Calculated properties

Crystal	Space group	Theory	Remark	Result
LiScPb2O6	#146	SevenNet-0 (machine-learned potential)	-	c44 42.18 GPa; ν_H 0.293
CoTeBr	#160	r2SCAN+rVV10	-	c44 7.99 GPa; ν_H 0.262
PdRuF6	#148	SevenNet-l3i5 (machine-learned potential)	-	c44 29.80 GPa; ν_H 0.178; speed of sound (longitudinal, polycrystalline) 2.991 km/s; shear sound speed (polycrystalline) 1.872 km/s; Debye temperature (elastic) 255.3 K
ScZr2N3	P-3m1	SevenNet-0 (machine-learned potential)	-	c44 122.6 GPa; ν_H 0.311; speed of sound (longitudinal, polycrystalline) 7.896 km/s; shear sound speed (polycrystalline) 4.133 km/s; Debye temperature (elastic) 601.2 K
ordered Mg0.5Cd0.25Hg0.25Se	#156	MACE-MPA-0 (machine-learned potential)	-	c44 13.46 GPa; ν_H 0.342; speed of sound (longitudinal, polycrystalline) 3.540 km/s; shear sound speed (polycrystalline) 1.736 km/s; Debye temperature (elastic) 189.2 K
MgSc2Ge2	P4/mbm	PET-OMat-S (machine-learned potential)	-	c44 71.79 GPa; ν_H 0.231; speed of sound (longitudinal, polycrystalline) 5.929 km/s; shear sound speed (polycrystalline) 3.505 km/s; Debye temperature (elastic) 429.3 K
Sc6PtSe2	#189	MACE-MPA-0 (machine-learned potential)	-	c44 50.30 GPa; ν_H 0.328; speed of sound (longitudinal, polycrystalline) 4.660 km/s; shear sound speed (polycrystalline) 2.359 km/s; Debye temperature (elastic) 289.2 K
K2LaReN4	I-4	PET-OMat-S (machine-learned potential)	doubtful: it relaxed to a cell whose proportions differ from the given one's by over 8%	c44 18.56 GPa; ν_H 0.350; speed of sound (longitudinal, polycrystalline) 3.635 km/s; shear sound speed (polycrystalline) 1.746 km/s; Debye temperature (elastic) 211.2 K
Zn2Cr3AlSe8	#166	MACE-MPA-0 (machine-learned potential)	-	c44 25.42 GPa; ω_max(Γ) of the simulation cell 309.7 cm⁻¹; ν_H 0.317; speed of sound (longitudinal, polycrystalline) 4.516 km/s; shear sound speed (polycrystalline) 2.336 km/s; Debye temperature (elastic) 280.7 K
IrRhNi2Al4	#166	MACE-MPA-0 (machine-learned potential)	-	c44 51.59 GPa; ν_H 0.359; speed of sound (longitudinal, polycrystalline) 5.695 km/s; shear sound speed (polycrystalline) 2.674 km/s; Debye temperature (elastic) 380.7 K
ScFeCo2C	#123	r²SCAN	-	c44 41.84 GPa; largest local spin magnetic moment μ_spin 1.108 μ_B
Ti8Al2CN5	P-3m1	MACE-MPA-0 (machine-learned potential)	-	c44 149.5 GPa; ν_H 0.217
VPdS2	#187	PET-OMAD-S (machine-learned potential)	-	c44 27.77 GPa; ν_H 0.327; speed of sound (longitudinal, polycrystalline) 5.490 km/s; shear sound speed (polycrystalline) 2.784 km/s; Debye temperature (elastic) 375.7 K
LaIr2SnSb	#129	MACE-MPA-0 (machine-learned potential)	-	c44 34.46 GPa; ν_H 0.395; speed of sound (longitudinal, polycrystalline) 3.690 km/s; shear sound speed (polycrystalline) 1.537 km/s; Debye temperature (elastic) 184.4 K
SrOs2O6	#162	PBEsol	-	c44 38.64 GPa; ν_H 0.341; speed of sound (longitudinal, polycrystalline) 4.442 km/s; shear sound speed (polycrystalline) 2.183 km/s; Debye temperature (elastic) 303.7 K
Ni6AuAg3In2	#156	PET-OMat-S (machine-learned potential)	-	c44 27.92 GPa; ν_H 0.364; speed of sound (longitudinal, polycrystalline) 4.030 km/s; shear sound speed (polycrystalline) 1.865 km/s; Debye temperature (elastic) 246.9 K